Computed values

| Crystal | System | Method | Remark | net Bader charge of the titanium atom in the ground state [e] | q_Bader(Ti) with the core hole (hole charge included) [e] |
|---|---|---|---|---|---|
| bare (100) face of TiN | surface Ti atom (bonded to 5 N, and to O of the adsorbate; 0.1 Å below the adsorbate-free surface's top heavy atom; one of 2 alike) beside reacted CF3COOH (split into C2F3O2 (on Ti) and H (on N)), coverage 0.86 per nm² | r²SCAN on r²SCAN+rVV10 geometries | other products may be lower | 1.90 | 1.52 |